Simulation summary

Rb4ZrO4 in P-1, #2
functional: r2SCAN
formation energy: -2.20 eV per atom